DFT results

amorphous Ru70Ta30 with one added Ru atom, relaxed from the largest voids, mean over sites
functional: RPBE on r2SCAN geometries
remark: not checked against measurements; a learned potential made the glass; other atoms move most in some hops
solution energy at the saddle point of the lowest-barrier hop, relative to bulk Ru: 1.78 eV

amorphous Ni50Ta50 with one added Cu atom, relaxed from the largest voids, mean over sites
functional: r²SCAN
remark: not checked against measurements; a learned potential made the glass; other atoms move most in some hops
solution energy at the saddle point of the lowest-barrier hop, relative to bulk Cu: 2.30 eV

an extra La atom in amorphous Ru50Ta50, relaxed from the largest voids, mean over sites
functional: RPBE on r2SCAN geometries
remark: not checked against measurements; a learned potential made the glass; other atoms move most in some hops
solution energy at the saddle point of the lowest-barrier hop, relative to bulk La: 3.45 eV

amorphous Ru80P20 with one added W atom, relaxed from the largest voids, mean over sites
functional: r²SCAN
remark: not checked against measurements; a learned potential made the glass; some hops don't start from their lowest state
solution energy at the saddle point of the lowest-barrier hop, relative to bulk W: 2.06 eV

amorphous Pd80Si20 with one added Ru atom, relaxed from the largest voids, mean over sites
functional: RPBE on r2SCAN geometries
remark: not checked against measurements; a learned potential made the glass; other atoms move most in some hops; the electronic state varies in some hops
solution energy at the saddle point of the lowest-barrier hop, relative to bulk Ru: 2.43 eV

amorphous Ru50Ta50 with one added W atom, relaxed from the largest voids, mean over sites
functional: r²SCAN
remark: not checked against measurements; a learned potential made the glass; some hops end in hardly any well
solution energy at the saddle point of the lowest-barrier hop, relative to bulk W: 2.66 eV

amorphous Cu50Zr50 with one added Ru atom, relaxed from the largest voids, mean over sites
functional: RPBE on r2SCAN geometries
remark: not checked against measurements; a learned potential made the glass; some hops end in hardly any well
solution energy at the saddle point of the lowest-barrier hop, relative to bulk Ru: 0.00 eV

amorphous Pd78Cu6Si16 with one added Au atom, relaxed from the largest voids, mean over sites
functional: RPBE on r2SCAN geometries
remark: not checked against measurements; a learned potential made the glass; other atoms move most in some hops; some hops end in hardly any well
solution energy at the saddle point of the lowest-barrier hop, relative to bulk Au: 1.20 eV